First-principles data

According to PBE0@PBE, TaAlO$_4$(110) surface (C2/m) (d$_{slab}$ = 10.9 Å) has an electron affinity of 2.24 eV.
At the LDA level, HgAg$_2$SiTe$_4$(100) surface (I-42m) (d$_{slab}$ = 6.2 Å) shows an electron affinity of 4.35 eV.
According to r2SCAN+D3(BJ), a sheet of LiOH (P4/nmm) (3 layers) has an electron affinity of 0.61 eV.
At the GGA-PBEsol level, Zn$_4$MgTe$_5$(11-20) surface (R3m) (d$_{slab}$ = 4.3 Å) shows an electron affinity of 3.30 eV.
At the HSE06@PBE level, a sheet of PbSnSeS (remark: doubtful) shows an electron affinity of 2.55 eV.
At the r²SCAN level, wurtzite MgTe(11-20) surface (d$_{slab}$ = 13.8 Å) shows an electron affinity of 2.88 eV.
According to HSE06@PBE, a 2D sheet of Sb$_4$SeTe$_5$ (C2/m) (2-layer-thick film) has an electron affinity of 4.23 eV.
According to revPBE, PtTiSi(110) surface (F-43m) (d$_{slab}$ = 8.3 Å) has an electron affinity of 3.91 eV.
According to GGA-PBE, Al$_2$B$_3$N$_5$(100) surface (C2) (d$_{slab}$ = 9.4 Å) has an electron affinity of 2.14 eV.
According to GGA-PBE, Rb$_2$ClBr(110) surface (P4/mmm) (d$_{slab}$ = 11.6 Å) has an electron affinity of 1.52 eV.
At the LDA level, a 2D sheet of 2H-SnS$_2$ (P-3m1) (4-layer-thick film) shows an electron affinity of 5.44 eV. Measurements on SnS2 (P-3m1) find an electron affinity of 4.16 eV (single crystal, 300 K, slight surface contamination, possible band bending, XPS and IPES).
According to HSE06@PBE, the (11-20) surface of PbSnSTe (R3m) (8.8 Å film) has an electron affinity of 3.43 eV.